Task: estimate the r2SCAN+SOC result for a neutral yttrium vacancy defect (VY) (site 3 of 3) in Y5CS5 (space group P-1) (33-atom supercell).
Answer: density of states within about 0.4 eV of the Fermi level 0.024 states/eV per atom

Task: estimate the BEEF-vdW result for a gadolinium atom occupying a calcium lattice site (GdCa) in ilmenite-type CaSnO3 (25% Gd doping) (remark: doubtful).
Answer: net spin moment of the cell 6.816 μB and largest spin moment on one atom 6.673 μB

Q: What does optB86b-vdW give for a neutral Nb vacancy in Nb2CuC (space group P63/mmc) (32-atom cell, from the pure elements) (remark: doubtful: it includes the strain energy of another functional's geometry)?
A: The defect formation energy is 3.51 eV.

Task: estimate the HSE06 result for the (010) surface plane of SrHOBr (space group C2/m) (10.6-Å-thick slab).
Answer: surface energy 0.39 J/m2

Task: estimate the r2SCAN result for a tantalum atom occupying an iridium lattice site (TaIr) in L12 NbIr3 (1/24 substitution).
Answer: substitution energy 0.66 eV

Q: What does PBEsol give for a (110)-oriented film of Fe2CuAl3 (t ≈ 8 Å, outermost Cu atoms replaced with Au)?
A: The calculated band gap is 0.00 eV.

Q: What does HSE06 give for the (010) surface of TiWB2 (space group Pmc21) (4.5 Å film) (remark: doubtful: it includes the strain energy of another functional's geometry)?
A: The surface energy is 4.22 J/m2.

Task: estimate the PBEsol result for the (100) surface of Cu2InAlSe4 (space group I-42m) (8.5 Å film).
Answer: mean distance to the nearest neighbour 2.399 Å, distance between the film's outermost nuclei 8.171 Å and shortest distance between two atoms 2.299 Å

Q: What does r2SCAN give for a lithium atom occupying a magnesium lattice site (LiMg) (site 1 of 3) in ordered Mg0.75Zn0.25O (space group Cm) (1/12 substitution)?
A: The substitution energy is 3.92 eV.

Task: estimate the SG4 result for Te substituting for S in stannite Cu2HgGeS4 (space group I-42m) (1 in 16) (remark: doubtful: it includes the strain energy of another functional's geometry).
Answer: substitution energy 0.78 eV

Task: estimate the r2SCAN+D3(BJ) result for a boron atom occupying a nitrogen lattice site (BN) (site 1 of 2) in Y5ZrN6 (space group C2/m) (1/18 substitution).
Answer: substitution energy 4.86 eV

Q: What does HISS give for the (100) surface of BaMg2O3 (space group Immm) (5.3 Å film)?
A: The ionization energy is 5.46 eV.

Task: estimate the PET-OMAD-S (machine-learned potential) result for Sc5Te3 (space group P63/mcm).
Answer: elastic constant C44 21.65 GPa and Poisson's ratio (Hill average) 0.340

Q: What does HSE06 give for the (10-10) surface of C14 Mg2Lu (space group P63/mmc) (10.2 Å film)?
A: The calculated band gap is 0.00 eV.

Task: estimate the GAM result for the (10-10) surface plane of Ti3MoRh2 (space group P-3m1) (7.5-Å-thick slab).
Answer: work function 3.49 eV

Q: What does PBEsol give for the (100) surface plane of HoCu2Si2 (space group I4/mmm) (7.8-Å-thick slab)?
A: The work function is 4.12 eV.